Compound	Symmetry	Case	Method	Surface formation energy [J/m2]
Ac2 Ge2 O7	P21/c	(10-2) face	r²SCAN	0.8